Crystal, Case, Theory, Remark, Initial-state Zn 1s core-level shift (CLS) from the mean Zn binding energy in the defect-free film [eV], Initial-state zinc 1s core-electron binding energy minus that of the same atom without the defect [eV]
amorphous In-Ga-Zn oxide (In:Ga:Zn = 3:1:2), "Zn atom (bonded to 4 O; 3.16 Å from the defect) at interstitial H (charge -1; as a hydroxyl; nearest metals Ga at 2.4 Å, Ga at 2.5 Å, In at 2.6 Å, In at 2.7 Å and Zn at 3.2 Å)", r2SCAN, "not checked against measurements; a learned potential made the glass; it may ionize in a larger cell; metals trap two of the electrons, and in HSE06 such forms are almost never as stable as charge +1; without the cell's charged background, about 0.2 eV higher per unit of positive charge; with the core hole its sign may differ", -0.34, 0.04
Ga-Zn-O in the amorphous phase (Ga:Zn at. ratio 1:2), "Zn atom (bonded to 4 O; 2.46 Å from the defect) at an O vacancy holding one H (charge -1; as H on metal; the missing O was bonded to 1 Ga and 2 Zn; nearest metals Zn at 1.5 Å, Ga at 1.6 Å, Zn at 1.9 Å, Ga at 3.2 Å and Zn at 3.2 Å)", r2SCAN, "not checked against measurements; a learned potential made the glass; metals trap two of the electrons, and in HSE06 such forms are almost never as stable as charge +1; without the cell's charged background, about 0.2 eV higher per unit of positive charge; with the core hole its sign may differ", -0.10, -0.15
underdense amorphous InGaZnO4 of density 5.53 g/cm³, "Zn atom (bonded to 4 O; to 5 O without the defect; 3.52 Å from the defect) at two interstitial H from a split H2 (charge 0; as one H on metal and a hydroxyl; the metals nearest to either H are Zn at 1.7 Å, Zn at 1.7 Å, Zn at 2.3 Å, Ga at 2.4 Å and Ga at 2.6 Å)", r2SCAN, not checked against measurements; a learned potential made the glass; with the core hole its sign may differ, 0.06, 0.06
In-Zn-O in the amorphous phase (In:Zn at. ratio 2:1), "Zn atom (bonded to 5 O; to 4 O without the defect; 3.22 Å from the defect) at an O vacancy holding one H (charge -1; as H on metal; the missing O was bonded to 3 In; nearest metals In at 1.8 Å, In at 2.0 Å, In at 3.0 Å, In at 3.5 Å and Zn at 3.5 Å)", r2SCAN, "not checked against measurements; a learned potential made the glass; it may ionize in a larger cell; metals trap two of the electrons, and in HSE06 such forms are almost never as stable as charge +1; includes a lasting rearrangement of the glass; without the cell's charged background, about 0.2 eV higher per unit of positive charge; with the core hole its sign may differ", 0.34, -0.30
amorphous phase of In-Ga-Zn-O with 2:3:1 cation stoichiometry, "Zn atom (bonded to 4 O; 2.24 Å from the defect) at an O vacancy holding one H (charge +1; as H on metal; the missing O was bonded to 1 In, 2 Ga and 1 Zn; nearest metals Ga at 1.8 Å, Zn at 2.2 Å, In at 2.4 Å, Ga at 3.1 Å and Zn at 3.5 Å)", r2SCAN, "not checked against measurements; a learned potential made the glass; includes a lasting rearrangement of the glass; without the cell's charged background, about 0.2 eV higher per unit of positive charge; with the core hole its sign may differ", 0.20, 0.03
amorphous phase of In-Ga-Zn-O with 1:3:2 cation stoichiometry, "Zn atom (bonded to 5 O; 3.57 Å from the defect) at interstitial H (charge -1; as H on metal; nearest metals Zn at 1.6 Å, Ga at 1.9 Å, Ga at 2.7 Å, Zn at 2.7 Å and Zn at 3.6 Å)", r2SCAN, "not checked against measurements; a learned potential made the glass; usually not the lowest form at this charge; without the cell's charged background, about 0.2 eV higher per unit of positive charge; with the core hole its sign may differ", -0.33, 0.00
amorphous phase of In-Ga-Zn-O with 1:2:1 cation stoichiometry, "Zn atom (bonded to 4 O; 3.44 Å from the defect) (the higher in shift of 2 such) at interstitial H (charge -1; as H on metal; nearest metals Ga at 1.6 Å, In at 2.1 Å, Zn at 2.9 Å, Zn at 3.4 Å and Zn at 3.4 Å)", r2SCAN, "not checked against measurements; a learned potential made the glass; usually not the lowest form at this charge; includes a lasting rearrangement of the glass; without the cell's charged background, about 0.2 eV higher per unit of positive charge; with the core hole its sign may differ", 0.28, -0.05
Ga-Zn-O in the amorphous phase (Ga:Zn at. ratio 1:5), "Zn atom (bonded to 4 O; 3.39 Å from the defect) at interstitial H (charge -1; as H on metal; nearest metals Zn at 1.6 Å, Zn at 1.7 Å, Ga at 3.3 Å, Zn at 3.4 Å and Zn at 3.5 Å)", r2SCAN, "not checked against measurements; a learned potential made the glass; usually not the lowest form at this charge; includes a lasting rearrangement of the glass; without the cell's charged background, about 0.2 eV higher per unit of positive charge; with the core hole its sign may differ", -0.26, 0.08
amorphous phase of In-Ga-Zn-O with 2:1:1 cation stoichiometry, "Zn atom (bonded to 4 O; 3.47 Å from the defect) at an O vacancy holding one H (charge -1; as H on metal; the missing O was bonded to 1 In, 1 Ga and 1 Zn; nearest metals Ga at 1.5 Å, In at 1.9 Å, Zn at 2.4 Å, Ga at 3.4 Å and Ga at 3.6 Å)", r2SCAN, "not checked against measurements; a learned potential made the glass; it may ionize in a larger cell; metals trap two of the electrons, and in HSE06 such forms are almost never as stable as charge +1; without the cell's charged background, about 0.2 eV higher per unit of positive charge; with the core hole its sign may differ", -0.33, -0.22
In-Zn-O in the amorphous phase (In:Zn at. ratio 1:3), "Zn atom (bonded to 5 O; 3.51 Å from the defect) at interstitial H (charge +1; as a hydroxyl; nearest metals Zn at 2.3 Å, Zn at 2.5 Å, In at 2.8 Å, In at 2.8 Å and In at 3.0 Å)", r2SCAN, "not checked against measurements; a learned potential made the glass; includes a lasting rearrangement of the glass; without the cell's charged background, about 0.2 eV higher per unit of positive charge; with the core hole its sign may differ", -0.11, -0.01
In-Zn-O in the amorphous phase (In:Zn at. ratio 1:5), "Zn atom (bonded to 3 O and 1 H; to 4 O without the defect; 1.79 Å from the defect) at an O vacancy holding one H (charge +1; as H on metal; the missing O was bonded to 4 Zn; nearest metals Zn at 1.9 Å, Zn at 1.9 Å, Zn at 2.1 Å, Zn at 2.6 Å and Zn at 3.2 Å)", r2SCAN, "not checked against measurements; a learned potential made the glass; without the cell's charged background, about 0.2 eV higher per unit of positive charge; with the core hole its sign may differ", 0.87, 0.77
Ga-Zn-O in the amorphous phase (Ga:Zn at. ratio 1:1), "Zn atom (bonded to 4 O; 3.63 Å from the defect) at an O vacancy holding one H (charge -1; as H on metal; the missing O was bonded to 2 Ga and 1 Zn; nearest metals Ga at 1.8 Å, Ga at 1.8 Å, Zn at 2.4 Å, Zn at 3.0 Å and Zn at 3.3 Å)", r2SCAN, "not checked against measurements; a learned potential made the glass; metals trap two of the electrons; without the cell's charged background, about 0.2 eV higher per unit of positive charge; with the core hole its sign may differ", 0.23, -0.16